Hg3Se2 [R-3m] was studied in r2SCAN+rVV10, where its net magnetic moment equals 0.00 μB per atom.
Ga3Se4 [P2/m] was studied in r2SCAN+rVV10, where its net magnetic moment equals 0.00 μB per atom.
Within r2SCAN+rVV10, SnZn3Se5 [C222] is found to have a net magnetic moment of 0.00 μB per atom.
ZrScCoO5 [P4mm] was studied in r2SCAN+U, where its net magnetic moment equals 0.00 μB per atom.
Within r2SCAN, Bi3AgRhTiCa [P21/m] (remark: the magnetic order is undecided) is found to have a net magnetic moment of 0.06 μB per atom.
Ag2NiZr [P4/nmm] was studied in r2SCAN, where its net magnetic moment equals 0.00 μB per atom.
Within r2SCAN, VInO4 [P21/m] is found to have a net magnetic moment of 0.00 μB per atom.
NaReSiO6 [P21/c] was studied in r2SCAN, where its net magnetic moment equals 0.00 μB per atom.
Within r2SCAN, Ni2Ta5C5 [I4/mmm] is found to have a net magnetic moment of 0.00 μB per atom.
Within r2SCAN+rVV10, LaAgSb2O5 [P-1] is found to have a net magnetic moment of 0.00 μB per atom.
Within PBEsol, Ir5Ta2Si [P-62m] is found to have a net magnetic moment of 0.00 μB per atom.
Within r2SCAN, ZnO [F-43m] is found to have a net magnetic moment of 0.00 μB per atom. Measurements on ZnO (P63mc) find a saturation moment per atom of 0.0045 μB (298 K, defect-induced, 480 nm sputtered oxygen-tuned film; thicker films diamagnetic, SQUID magnetometry).